{"formula": "wurtzite GaN", "sg": "P63mc", "case": "Al on Ga's site next to Fe on Ga's site, net spin 5 μB at charge 0 and 4 μB at charge -1", "xc": "HSE06 hybrid DFT", "remark": "such energies were too low in their lab check", "vertical optical ionization energy, electron to the conduction band, initial charge state -1 [eV]": 1.08, "vertical emission energy for radiative hole capture at charge state -1 [eV]": 2.13}
{"formula": "monoclinic hafnium dioxide", "sg": "P2_1/c", "case": "Lu–Lu complex (LuHf–LuHf), M_tot = 1 μ_B at q = -1, M_tot = 0 μ_B at q = -2, metastable state at q = -1", "xc": "HSE06 hybrid DFT", "remark": "one charge is never the lowest (negative U); the pair isn't bound at some charges; the host also self-traps holes; such energies were too low in their lab check", "vertical photoionisation energy for hole release from charge state -1 [eV]": 1.94}
{"formula": "monoclinic zirconium oxide", "case": "Y-on-Zr substitution (YZr), total magnetic moment 1 μB for q = 0 and 0 μB for q = -1", "xc": "HISS", "remark": "the same atoms are lower as another defect; the host also self-traps holes; such values missed their lab check", "vertical photoionisation energy for hole release from charge state 0 [eV]": 2.52}
{"formula": "hafnium zirconate", "sg": "Pc", "case": "S-on-O substitution (SO), 2Hf+1Zr-coordinated O site (mean 2.11 Å), net spin polarization 1 μB in the +3 charge state and 0 μB in the +2 charge state, +3 state taken in its metastable configuration", "xc": "DD-r2SCAN", "remark": "one charge is never the lowest (negative U); the host also self-traps holes; such values missed their lab check", "vertical photoionisation energy for hole release from charge state +3 [eV]": 2.18}
{"formula": "diamond cubic Si", "sg": "Fd-3m", "case": "Bi on Si's site next to interstitial Si, net spin 0 μB at charge +1 and 1 μB at charge 0, in a metastable form at charge 0", "xc": "r2SCAN meta-GGA", "remark": "such energies were too low in their lab check", "vertical optical ionization energy, electron to the conduction band, initial charge state 0 [eV]": 0.26, "vertical emission energy for radiative hole capture at charge state 0 [eV]": 0.51}